Calculations on Y2PtAu (Fm-3m) with r2SCAN meta-GGA yield an electronic density of states at the Fermi level N(E_F) of 0.61 per eV per atom.